First-principles data

According to r2SCAN+rVV10 with PBEsol's Born charges and ε∞, SrTiO3 (perovskite, 4 f.u. cell, 1 Zr in place of Ti) ((110) epi film, biaxial strain -2%, SG P1, pc axes a ≤ b, single domain, 0 K, const. strain) (remark: this method missed its lab check; for one orientation of the dopants; the cell is polar, so this may be a frozen ferroelectric's response; omits the quantum motion that keeps real SrTiO3 non-polar) has a lowest principal static permittivity of 64.6, a middle principal static permittivity of 94.6 and a highest principal static permittivity of 249.
According to DFT-PBEsol, BaTiO3 perovskite with 2 La on Ba sites and 1 barium vacancy per 8 f.u. (lowest-energy ordering found, stress-free Cm structure, pseudocubic setting with a ≤ b ≤ c, clamped single-domain response at 0 K) (remark: the same calculation in r2SCAN+rVV10 missed its lab check; functionals disagree over twofold along one direction; functionals disagree on how polar it is; the cell is polar, so this may be a frozen ferroelectric's response) has a lowest principal static permittivity of 79.9, a middle principal static permittivity of 171 and a highest principal static permittivity of 211.
According to DFT (LDA), Sr3Ti2O7 in the Ruddlesden-Popper structure with 1 substitutional Zr on the Ti sublattice per 2-formula-unit cell (stress-free, space group C2, the ideal Ruddlesden-Popper cell's axes a ≤ b, single domain at 0 K and fixed strain) (remark: the same calculation in r2SCAN+rVV10 missed its lab check; functionals disagree over twofold along one direction; the cell is polar, so this may be a frozen ferroelectric's response; its symmetry isn't settled) has a lowest principal static permittivity of 25.7, a middle principal static permittivity of 131 and a highest principal static permittivity of 138.
At the DFT-PBEsol level, perovskite SrTiO3 with 1 Zn for Ti and 2 La for Sr in 8 formula units (lowest arrangement found, stress-free, space group P1, pseudocubic axes a ≤ b ≤ c, single domain at 0 K and fixed strain) (remark: the same calculation in r2SCAN+rVV10 missed its lab check; the cell is polar, so this may be a frozen ferroelectric's response; omits the quantum motion that keeps real SrTiO3 non-polar) shows a lowest principal static permittivity of 87.9, a middle principal static permittivity of 117 and a highest principal static permittivity of 150.
At the DFT (LDA) level, Al/Cl co-substituted anatase TiO2 with 1 Al on the Ti sublattice and 1 Cl on the O sublattice per 8 f.u. (lowest-energy configuration in the search, zero-stress geometry, symmetry P1, a ≤ b along the parent anatase axes, single-domain crystal at constant strain, 0 K) (remark: the same calculation in r2SCAN+rVV10 missed its lab check; the cell is polar, so this may be a frozen ferroelectric's response) shows a lowest principal static permittivity of 22.9, a middle principal static permittivity of 37.5 and a highest principal static permittivity of 67.8.
According to r2SCAN+rVV10 with PBEsol's Born charges and ε∞, the perovskite polymorph of SrTiO3 ((110) film at -3% biaxial strain, space group Imm2, pseudocubic axes a ≤ b, single domain at 0 K and fixed strain) (remark: this method missed its lab check; a very soft mode makes the permittivity uncertain normal to the film; functionals disagree on whether it's polar; the cell is polar, so this may be a frozen ferroelectric's response; omits the quantum motion that keeps real SrTiO3 non-polar) has a lowest principal static permittivity of 74.2, a middle principal static permittivity of 284 and a highest principal static permittivity of 580.
At the r2SCAN+rVV10 with PBEsol's Born charges and ε∞ level, Sr3Ti2O7 in the Ruddlesden-Popper structure with 2 substitutional Pb on the Sr sublattice per 2-formula-unit cell (lowest arrangement found, stress-free, space group P-1, the ideal Ruddlesden-Popper cell's axes a ≤ b, single domain at 0 K and fixed strain) (remark: this method missed its lab check) shows a lowest principal static permittivity of 50.5, a middle principal static permittivity of 61.2 and a highest principal static permittivity of 148.
According to r2SCAN+rVV10 with PBEsol's Born charges and ε∞, TiO2 in the rutile structure with Ti partially replaced by Gd and Ta (1 and 1, respectively, in 8 formula units) (lowest-energy configuration found, relaxed to zero stress, space group P1, ideal rutile axes with a ≤ b, single domain at 0 K and constant strain) (remark: this method missed its lab check; the cell is polar, so this may be a frozen ferroelectric's response; undoped rutile TiO2 comes out much too soft) has a lowest principal static permittivity of 85.6, a middle principal static permittivity of 95.2 and a highest principal static permittivity of 122.
At the DFT (LDA) level, a rutile cell of 8 TiO2 formula units with 2 Ti replaced with Zn and 2 O atoms removed (lowest-energy configuration found, relaxed to zero stress, space group P1, ideal rutile axes with a ≤ b, single domain at 0 K and constant strain) (remark: the same calculation in r2SCAN+rVV10 missed its lab check; the rutile cell is probably only metastable; the cell is polar, so this may be a frozen ferroelectric's response; undoped rutile TiO2 comes out much too soft) shows a lowest principal static permittivity of 23.5, a middle principal static permittivity of 33.8 and a highest principal static permittivity of 35.4.
At the DFT (LDA) level, TiO2 in the rutile structure with Er on 2 of the Ti sites and 1 O site left vacant in 12 formula units (lowest-energy configuration found, relaxed to zero stress, space group P1, ideal rutile axes with a ≤ b, single domain at 0 K and constant strain) (remark: the same calculation in r2SCAN+rVV10 missed its lab check; the rutile cell can't hold a distortion that may lower it; functionals disagree on whether it's polar; the cell is polar, so this may be a frozen ferroelectric's response; undoped rutile TiO2 comes out much too soft) shows a lowest principal static permittivity of 25.0, a middle principal static permittivity of 56.2 and a highest principal static permittivity of 84.5.
According to DFT (LDA), perovskite LaAlO3 ((001) film at 0% biaxial strain, space group P-1, pseudocubic axes a ≤ b, single domain at 0 K and fixed strain) (remark: not checked against measurements; its symmetry isn't settled) has a lowest principal static permittivity of 24.1, a middle principal static permittivity of 25.4 and a highest principal static permittivity of 27.1.
According to DFT (LDA), perovskite BaTiO3 with 5 Zr for Ti in 8 formula units (one quasi-random cell, stress-free, space group Pm, pseudocubic axes a ≤ b ≤ c, single domain at 0 K and fixed strain) (remark: the same calculation in r2SCAN+rVV10 missed its lab check; functionals give different space groups; the cell is polar, so this may be a frozen ferroelectric's response) has a lowest principal static permittivity of 57.8, a middle principal static permittivity of 64.4 and a highest principal static permittivity of 83.1.
At the r2SCAN+rVV10 with PBEsol's Born charges and ε∞ level, rock-salt MgO with 1 Be for Mg in 16 formula units (stress-free, space group R3m, pseudocubic axes a ≤ b ≤ c, single domain at 0 K and fixed strain) (remark: this method missed its lab check; r2SCAN+rVV10 misses the rise in permittivity seen in real (Be,Mg)O films) shows a lowest principal static permittivity of 9.60, a middle principal static permittivity of 9.60 and a highest principal static permittivity of 10.2.
According to r2SCAN+rVV10 with PBEsol's Born charges and ε∞, rutile-phase TiO2 with 4 substitutional Zr on the Ti sublattice per 8-formula-unit supercell (single SQS, relaxed to zero stress, space group Cm, ideal rutile axes a ≤ b, single domain, 0 K, constant strain) (remark: this method missed its lab check; the cell is polar, so this may be a frozen ferroelectric's response; its symmetry isn't settled; undoped rutile TiO2 comes out much too soft) has a lowest principal static permittivity of 44.4, a middle principal static permittivity of 133 and a lower bound on the highest principal static permittivity of 920.
At the DFT (LDA) level, TiO2 in the rutile structure ((110) film at -0.5% biaxial strain, space group Cmmm, the ideal rutile cell's axes a ≤ b, single domain at 0 K and fixed strain) (remark: the same calculation in r2SCAN+rVV10 missed its lab check; undoped rutile TiO2 comes out much too soft) shows a lowest principal static permittivity of 123, a middle principal static permittivity of 233 and a highest principal static permittivity of 253.
According to r2SCAN+rVV10 with PBEsol's Born charges and ε∞, perovskite CaTiO3 with 1 Y_Ti and 1 Ta_Ti substitutions in 8 formula units (0 K clamped monodomain response, lowest-energy atomic arrangement found, zero-stress geometry in P1, axes apc ≤ bpc ≤ cpc) (remark: this method missed its lab check; a very soft mode makes the permittivity uncertain along one axis; the cell is polar, so this may be a frozen ferroelectric's response; r2SCAN+rVV10 overestimates undoped CaTiO3's permittivity) has a lowest principal static permittivity of 79.6, a middle principal static permittivity of 106 and a highest principal static permittivity of 253.